Q: What does DFT-r2SCAN give for the 102 O atoms in amorphous InGaZnO_x (In/Ga/Zn molar ratio 3/2/1) (defect-free, quenched sample 3) (remark: not checked against measurements; a learned potential made the glass)?
A: The initial-state σ(ΔEB) of O 1s across atoms is 0.31 eV, the minimum initial-state O 1s binding energy shift relative to the mean is -0.72 eV and the largest positive deviation of the initial-state O 1s core-electron binding energy (CEBE) from its mean over the atoms is 0.74 eV.